## monoclinic Ta2Lu4ScYO14 in C2/m
r²SCAN results
average distance between Y and its 8 nearest neighbours: 2.462 Å
average distance between Sc and its 8 nearest neighbours: 2.392 Å